Q: What does DFT (r2SCAN) give for Zr₆Bi₂P in P6̄2m, No. 189?
A: The elastic constant (C11) is 176 GPa, the elastic constant (C12) is 89.8 GPa, the elastic constant (C13) is 78.0 GPa, the elastic constant (C33) is 174 GPa and the elastic constant (C44) is 67.8 GPa.